First-principles data

r2SCAN+rVV10 shifted to the HSE06 gap predicts that NaSrBiCl6 in P-31c has an index of refraction at 589 nm for light polarized perpendicular to the c-axis of 1.90 and a refractive index along the c axis at 589 nm of 1.86.

r2SCAN+rVV10 shifted to the HSE06 gap predicts that Sr6Br7Cl5 in Amm2 has a refractive index for 589 nm light polarised parallel to the a-axis of 1.70, a nb(589 nm) of 1.69 and a refractive index along the c axis at 589 nm of 1.66.